| Crystal | Symmetry | System | Method | Remark | Electron effective mass m* [mₑ] | measured |
|---|---|---|---|---|---|---|
| MoSeTe | - | 2D sheet, uniaxial strain εyy = +0.75%, y in-plane and ⊥ shortest lattice vector | GGA-PBEsol | - | 0.59 | - |
| BiCl₃ | - | 2D sheet, fixed YCl₃ cell | LDA | - | 0.55 | - |
| CsAgPb₂I₆ | P4/mmm | - | GGA-PBEsol | - | 0.35 | - |
| InI | - | 2D sheet | r²SCAN | - | 0.25 | - |
| BaSnTi2O6 | Amm2 | - | GGA-PBE | - | 1.09 | - |
| Ga3Al2P2Sb3 | Cm | - | GGA-PBEsol | - | 0.09 | - |
| wurtzite GaAs | - | - | GLLB-SC | - | 0.05 | GaAs (phase not stated): electron mass 0.067 m_e (zone centre) |
| SnSi₃O₈ | P2/m | uniaxial strain ε = -1.5% along [001] | vdW-DF | - | 0.47 | - |
| Y₂AlN₃ | P3̄m1 | under an applied pressure of 8 GPa | GGA-PBE | - | 0.26 | - |
| SnBeS₂ | P6̄m2 | - | r2SCAN+rVV10+SOC | - | 1.00 | - |
| KLaTi₂O₆ | P4/mmm | - | GGA-PBEsol | doubtful | 0.58 | - |
| RbAu | Pm3̄m | fixed CsAu cell | r²SCAN | - | 0.29 | - |
| SrCaSn₂O₆ | P4/mmm | - | GGA-PBEsol | - | 0.17 | - |
| In₆AlP₇ | R3m | - | GGA-PBE | - | 0.06 | - |
| Ge₃Si₃N₈ | P6̄ | +1% (0001) biaxial strain | GGA-PBEsol | - | 0.36 | - |
| CsInO₂ | P6₃/mmc | under an applied pressure of 16 GPa | WC | - | 0.32 | - |
| Zn₅S₃Se₂ | Cm | - | r²SCAN | - | 0.18 | - |
| InGaS₃ | R3c | - | GGA-PBEsol | - | 0.07 | - |
| KLiTa₂O₆ | R3 | +2.4% (0001) biaxial strain | GGA-PBE | - | 0.73 | - |
| MoO₃ | - | 2D sheet, under an in-plane biaxial strain of -1.5% | GGA-PBEsol | doubtful | 0.47 | - |
| SnSiO4 | P21/c | - | GGA-PBEsol | - | 0.29 | - |
| GeSi₂N₄ | Pm | under biaxial strain of -2.25% in the (010) plane, other dimensions fixed | GFN1-xTB (tight binding) | doubtful | 0.83 | - |
| InGa7P5As3 | Cm | - | r²SCAN | - | 0.08 | - |
| BiSb₃Se₂Te₄ | Cm | under biaxial strain of +1.6% in the (001) plane, other dimensions fixed | GGA-PBEsol | doubtful: the gap is so narrow that the bands may be inverted | 0.20 | - |